Calculations on P63/mmc C(0001) on P-3m1 HfS2(0001) with r²SCAN+rVV10 (remark: this method failed a lab check: work of separation) yield a work of separation of 0.35 J/m².

Calculations on monolayer MoTe2 on IrO2(110) with r²SCAN+rVV10 with HSE06 band edges (remark: this method failed a lab check: a barrier's change between two contacts, against spectra) yield an electron barrier of 1.35 eV and a hole barrier of 0.026 eV.

With r²SCAN+rVV10, we obtain for Al (001) on PtSi (111) a spacing of 1.51 Å.

Calculations on 1L-Bi$_{2}$Se$_{3}$ supported on Au (110) with r²SCAN+rVV10 yield a unrelaxed work of separation of 0.803 J/m², a spacing of 2.348 Å, a work function of the contact of 5.016 eV and a change of vacuum level on adding the sheet of -0.338 eV.

With r2SCAN, we obtain for Ge→Al substitution at the NiGe(010)/Ge(001) junction interface (1.55 x 10^14 cm^-2) (remark: a lone dopant may differ; an idealized interface; this method failed its lab check) an energy relative to the main interface site (in place of Ge, in the interior of Ge) of 1.04 eV, an energy relative to the main interface site (in place of Ge, in the seventh atomic layer of Ge) of 1.01 eV, an energy relative to the main interface site (in place of Ge, in the third atomic layer of Ge) of 0.84 eV, an energy relative to the main interface site (in place of Ge, in the first atomic layer of Ge) of 0.38 eV, an energy relative to the main interface site (in place of Ge, in the second atomic layer of NiGe) of 0.11 eV and an energy relative to the main interface site (in place of Ge, in the third atomic layer of NiGe) of 0.00 eV.

With r²SCAN+rVV10, we obtain for a B1 ThSe (100)/rutile-type IrO$_{2}$ (110) stack a work of separation of 4.46 J/m², a shortest distance across of 2.09 Å and a contact potential of -2.94 eV.

Calculations on largely disordered Zn3Cd on amorphous HfO2 with r2SCAN (remark: a learned potential made the glass) yield a work function of the parted electrode of 4.058 eV and a unrelaxed work of separation of 0.745 J/m².

Calculations on tetragonal CuAl$_{2}$ (101)/cubic Si (100) with r²SCAN+rVV10 with HSE06 band edges (remark: this method failed a lab check: a barrier's change between two metals on one substrate) yield an electron barrier of 0.55 eV and a hole barrier of 0.57 eV.

Calculations on a cubic Y$_{2}$O$_{3}$ (110)/bixbyite Lu$_{2}$O$_{3}$ (110) stack with r²SCAN+rVV10 yield a work of separation of 3.35 J/m², a shortest distance across of 2.19 Å and an interface dipole of -0.68 eV.

With r²SCAN+rVV10, we obtain for a tetragonal SnF$_{4}$ (001)/stannite-type Cu$_{2}$CdGeTe$_{4}$ (001) stack a work of separation of 0.27 J/m², a shortest distance across of 2.28 Å and an interface dipole of 1.95 eV.

Calculations on amorphous SiO2/largely crystalline HfO2 with an oxide layer of 75% Nb and 25% B with r²SCAN with HSE06's opening (remark: a learned potential made the glass) yield a theoretical slab gap of 4.196 eV.

With r²SCAN+rVV10, we obtain for a B2 ThTe (100)/cubic MgRh$_{2}$O$_{4}$ (100) stack a shortest distance across of 2.12 Å and an interface dipole of 0.06 eV.

Calculations on Rh (001) on V-terminated SrVO$_{3}$ (001) with r²SCAN+rVV10 (remark: this method failed its lab check) yield a work of separation of 2.32 J/m², a work of adhesion (at most twice the metal's surface energy) of 2.32 J/m² and a contact angle of 104 degrees.

With r²SCAN+rVV10, we obtain for a face-centered cubic Pb (110)/rhombohedral PdCoO$_{2}$ (01-12) stack a work of separation of 1.23 J/m², a shortest distance across of 2.39 Å and a contact potential of -1.23 eV.

Calculations on a β-AlGaO$_{3}$/β-(Al$_{x}$Ga$_{1-x}$)$_{2}$O$_{3}$ (x = 0.25) heterostructure, coherently strained to (010)-oriented β-Al$_{0.5}$Ga$_{1.5}$O$_{3}$ with a dielectric-dependent hybrid + spin-orbit coupling (remark: this method failed a lab check: barrier for holes) yield a hole barrier from the first layer into the second of -0.061 eV.

With r²SCAN+rVV10, we obtain for a cubic BAs (110)/yellow TlI (010) stack a work of separation of 0.32 J/m², a shortest distance across of 2.40 Å and an interface dipole of 1.41 eV.

With r²SCAN+rVV10 with HSE06 band edges, we obtain for orthorhombic CuTe (001)/tetragonal SnF$_{4}$ (001) (remark: this method failed a lab check: a barrier's change between two metals on one substrate) an electron barrier of 0.09 eV and a hole barrier of 5.45 eV.

Calculations on a rhombohedral Ti$_{5}$Al$_{2}$C$_{3}$ (0001)/orthorhombic MoO$_{3}$ (100) stack with r²SCAN+rVV10 (remark: this method failed a lab check: work of separation) yield a work of separation of 4.90 J/m².

With r²SCAN+rVV10 with HSE06 band edges, we obtain for P63/mmc Nb4AlC3(0001) on Pnma Sb2Se3(100) (remark: this method failed a lab check: a barrier's change between two metals on one substrate) an electron barrier of 0.60 eV and a hole barrier of 0.74 eV.

Calculations on an AgTaO$_{3}$/BaSnO$_{3}$ heterostructure, coherently strained to (001)-oriented NdScO$_{3}$ with a dielectric-dependent hybrid + spin-orbit coupling (remark: this method failed a lab check: barrier for electrons) yield an electron barrier from the first layer into the second of -0.633 eV.

Calculations on Fm-3m Ag(111) on Cm ScAl3N4(010) [wurtzite (11-20)] with r²SCAN+rVV10 yield a shortest distance across of 2.25 Å and an interface dipole of 0.96 eV.

With r²SCAN with hybrid band edges, we obtain for the Al$_{0.6}$Mg$_{0.4}$O$_{1.3}$/GaN heterojunction (remark: a learned potential made the glass) a hole barrier of 1.918 eV.

Calculations on the chalcopyrite AgAlTe$_{2}$ (110)/cubic InAs (110) interface, lattice match 2 with HSE06 (remark: this method missed its lab check) yield a valence offset (film less substrate) of -0.13 eV and a conduction offset (film less substrate) of 1.54 eV.

Calculations on NiAl(110) on O-ended PtCoO2(0001) (delafossite structure) with r²SCAN+rVV10 yield a spacing of 1.82 Å.

Calculations on crystalline Re3Mo on amorphous Al2O3 with 7 O/nm² between them with r2SCAN (remark: a learned potential made the glass; this method failed its lab check) yield an effective work function of 5.275 eV.

With r²SCAN+rVV10, we obtain for a cubic Y$_{2}$O$_{3}$ (110)/face-centered cubic Pt (110) stack (remark: this method missed its lab check) a static permittivity of the film's bulk crystal along the normal of 12.5 and an electronic permittivity of the film's bulk crystal along the normal of 3.78.

With r²SCAN+rVV10, we obtain for P4/mmm TiAlN2(001) [rock salt (100)] on R3m GeTe(11-20) a shortest distance across of 2.65 Å and an interface dipole of -2.60 eV.

With r2SCAN, we obtain for In3Zn on amorphous Al2O3 (remark: a learned potential made the glass; this method failed a lab check: effective work function on HfO₂) an effective work function of 3.972 eV.

Calculations on the cubic HfO$_{2}$ (111)/orthorhombic AlGaN$_{2}$ (010) [wurtzite (10-10)] interface with r²SCAN+rVV10 with HSE06 band edges yield a valence offset (film less substrate) of -1.21 eV and a conduction offset (film less substrate) of -0.17 eV.

With r²SCAN with HSE06 band edges, we obtain for WIr3 on Ga2AsP(001) (remark: this method failed its lab check) an electron barrier of 0.99 eV and a hole barrier of 0.82 eV.

Calculations on the rhombohedral Ga$_{7}$Te$_{10}$ (01-12)/cubic InAs (110) interface with r²SCAN+rVV10 with HSE06 band edges yield a valence offset (film less substrate) of -0.23 eV and a conduction offset (film less substrate) of 0.97 eV.

Calculations on a B2 LiTl (110)/rhombohedral B (01-12) stack with r²SCAN+rVV10 (remark: this method failed a lab check: work of separation) yield a work of separation of 1.94 J/m².